{"compound": "Ge5Si", "space_group": "P21", "system": "neutral Ge-on-Si antisite, 24-atom cell", "method": "revPBE", "computed E_LUMO − E_HOMO [eV]": 0.000}
{"compound": "fcc Co(001) surface", "system": "13.8 Å thick film", "method": "DFT-PBEsol", "average nearest-neighbor distance ⟨d_NN⟩ [angstrom]": 2.434, "film thickness t from the outermost nuclear positions [angstrom]": 12.09, "minimum atomic pair distance r_min [angstrom]": 2.415}
{"compound": "scheelite-type CaSeO4", "system": "nitrogen replacing oxygen (N(O)), 1/16 substitution", "method": "DFT-r2SCAN", "total spin moment per cell [μB]": 1, "largest single-site spin moment (m_max) [μB]": 0.567}
{"compound": "Ta2GaAl", "space_group": "Pmmm", "method": "DFT-PBEsol", "density of electronic states g(E) within roughly 0.2 eV on either side of the Fermi level [states/eV per atom]": 0.387, "average band velocity magnitude at E_F [10⁵ m/s]": 5.684}
{"compound": "Sb2STe2(010) surface", "space_group": "C2/m, no. 12", "system": "8.3 Å thick film", "method": "revPBE+D3(BJ)", "remark": "doubtful: it includes the strain energy of another functional's geometry", "γ_surf [J/m2]": 0.6}
{"compound": "Hf2ZrCN", "space_group": "R3m, no. 160", "method": "SevenNet-0 (machine-learned potential)", "remark": "without LO-TO splitting", "maximum zone-center phonon frequency (no LO-TO splitting) [cm⁻¹]": 577}
{"compound": "HfNbC2", "space_group": "P4/mmm, no. 123", "method": "DFT-PBE", "lattice parameter a [angstrom]": 3.230, "cell parameter along the c axis [angstrom]": 4.545, "ρ_calc [g cm⁻³]": 10.35, "average nearest-neighbor distance ⟨d_NN⟩ [angstrom]": 2.272, "minimum atomic pair distance r_min [angstrom]": 2.272}
{"compound": "LaOs2Si2(100) surface", "space_group": "I4/mmm, no. 139", "system": "8.4 Å thick film", "method": "WC", "remark": "doubtful: it includes the strain energy of another functional's geometry", "γ_surf [J/m2]": 2.4}
{"compound": "Hf4CN3", "space_group": "Pm-3m, no. 221", "method": "DFT-r2SCAN", "polycrystalline transverse sound velocity [km s⁻¹]": 3.671, "Debye temperature from elastic wave velocities [K]": 531.7}
{"compound": "Nb", "space_group": "Im-3m", "system": "(110) surface, 11.5 Å film", "method": "PET-OMAD-S (machine-learned potential)", "γ_surf [J/m2]": 2.1, "lab value": "Nb (Im-3m): mean surface energy = 2.1 J/m² (high temperature, near melting point)"}
{"compound": "ordered Mg0.25Cd0.25Zn0.5O", "space_group": "Cm, no. 8", "method": "MACE-MPA-0 (machine-learned potential)", "lowest optical phonon frequency at Γ (imaginary shown as negative) [cm⁻¹]": 66.11}
{"compound": "PbSeO3", "system": "2D sheet", "method": "DFT-r2SCAN", "electron band mass [m_0]": 1.01}